Simulation summary

With SevenNet-0 (machine-learned potential), we obtain for the V₈Mo(100) surface in I4/mmm (17.9 Å film) a surface energy of 3.00 J/m².